DFT results

- CCHCHCC adsorbed on Mo(111): rev-vdW-DF2 shortest bond from adsorbate C to surface Mo 2.10 Å, longest C-C bond length within the adsorbate 1.45 Å, longest C-H bond length within the adsorbate 1.10 Å
- surface-bound HCHO on (001)-oriented, Mo/N-terminated beta-phase Mo$_2$N: rev-vdW-DF2 shortest bond from adsorbate C to surface Mo 2.25 Å, shortest bond from adsorbate H to surface Mo 2.10 Å, shortest bond from adsorbate O to surface Mo 2.15 Å, longest C-H bond length within the adsorbate 1.16 Å, C-O bond length within the adsorbate 1.41 Å